DFT results

Ba2Mg2AsPO [Cmcm] was studied in PBEsol, where its mean atomic volume equals 22.5 Å^3/atom. WAu4 [#87] was studied in MACE-MPA-0 (machine-learned potential), where its mean atomic volume equals 17.2 Å^3/atom. BaPtIn3 [#107] was studied in PBEsol, where its mean atomic volume equals 26.2 Å^3/atom. Within PET-MAD-S 1.6 (machine-learned potential), SrMg2SnSi [#107] is found to have a mean atomic volume of 25.1 Å^3/atom.